First-principles data

| Formula | Symmetry | System | Method | Remark | Surface formation energy [J m-2] |
|---|---|---|---|---|---|
| NbBe8Sn7As16 | I-4 | (112) surface | r2SCAN meta-GGA | - | 0.8 |
| Ge3Te4 | R-3m | (10-14) surface | r2SCAN+D4 | perhaps lowered by a distortion | 0.3 |
| Ti4Zn3Ga (001) | Pmmm | - | r2SCAN meta-GGA | - | 1.8 |
| Nb3Zn3N | Fd-3m | (111) surface | r2SCAN meta-GGA | - | 2.1 |
| Ta7Ru6B8 (21-31) | P6/m | - | r2SCAN+rVV10 | - | 3.4 |
| Pd5InP (102) | P4/mmm | - | r2SCAN meta-GGA | - | 1.5 |
| Sc2MgN (10-17) | R-3m | - | r2SCAN meta-GGA | - | 1.3 |
| LaIr5Si2 (112) | Immm | - | r2SCAN meta-GGA | - | 2.0 |
| Hg2InBi5 (111) | Cm | - | r2SCAN+rVV10 | perhaps lowered by a distortion | 0.4 |
| SrIn3 (0001) | P6_3/mmc | - | r2SCAN meta-GGA | - | 0.6 |
| rock-salt CeN (100) | - | - | r2SCAN meta-GGA | - | 0.9 |
| PrCu2Ge2 (102) | I4/mmm | - | r2SCAN meta-GGA | - | 1.2 |
| CdZnSn2As4 (110) | I-4 | - | r2SCAN meta-GGA | - | 0.6 |
| Nb6OsAl (201) | Pm-3 | - | r2SCAN meta-GGA | - | 2.7 |
| TbPt2CuGa2 | Cmmm | (201) surface | r2SCAN meta-GGA | - | 1.3 |
| Na2Sn2Se3 | I213 | (301) surface | r2SCAN+rVV10 | - | 0.4 |